At the r2SCAN+rVV10 level, Cu2RuS3 (Pca21) shows an energy of formation of -0.42 eV/atom.